Formula; Symmetry; System; Functional; Remark; Highest zone-center phonon [cm⁻¹]
AgCu2Al3; C2; -; EAM (force field); without LO-TO splitting; 305
TiMoAl4; C2/m; -; EAM (force field); "doubtful: it relaxed to a cell whose proportions differ from the given one's by over 8%; without LO-TO splitting"; 293
Pd-Ni compound PdNi3; Pmmm, #47; -; GGA-PBEsol; without LO-TO splitting; 273
Pt3Se4Te2; C2/m, #12; -; GGA-PBEsol; "doubtful: it relaxed to a cell whose proportions differ from the given one's by over 8%; without LO-TO splitting"; 211
Sc2TaNbN4 (scandium tantalum niobium nitride); P-6m2, #187; -; PET-OMat-S (machine-learned potential); without LO-TO splitting; 691
LiNbS3 (lithium niobium sulfide); R-3, #148; -; SevenNet-l3i5 (machine-learned potential); without LO-TO splitting; 372
CdZn3S2Se2; P3m1, #156; -; PET-OMat-S+D3(BJ) (machine-learned potential); without LO-TO splitting; 320
CoAuAs2S2; P2_1, #4; -; MACE-MPA-0 (machine-learned potential); without LO-TO splitting; 327
Mg2SiSe6S; R3, #146; -; PBE+D3(BJ); without LO-TO splitting; 469
BaNbMnAs2 (barium niobium manganese arsenide); I-4m2, #119; -; PET-OMat-S (machine-learned potential); without LO-TO splitting; 246
Mg2MnB6; C2/m; -; SevenNet-0 (machine-learned potential); without LO-TO splitting; 902
YScN2; C2/m; -; r²SCAN; without LO-TO splitting; 623
Ta2NbSi6 (tantalum niobium silicide); C222, #21; -; PET-OMAD-S (machine-learned potential); without LO-TO splitting; 391
graphite (carbon); P6_3/mmc, #194; freestanding sheet, 2 ML; rev-vdW-DF2; without LO-TO splitting; 1566
Mn-Fe-Co compound MnFeCo; P3m1, #156; -; MEAM (force field); without LO-TO splitting; 259
HfWO4 (hafnium tungsten oxide); Cmmm, #65; -; GGA-PBEsol; without LO-TO splitting; 739